HSE06 run on m-zirconia, platinum substitutional on zirconium (Pt(Zr)), charge +1, spin 1/2, about C1 symmetry, nucleus: Zr with 7 O at 2.04 to 2.34 Å, 2.34 Å from the atom with the most spin (remark: hardly checked against measurements for such a metal; the isotropic part is numerically unsure by about 3 MHz; the isotropic part lacks core polarization) finished: isotropic ⁹¹Zr HFCC = 5.69 MHz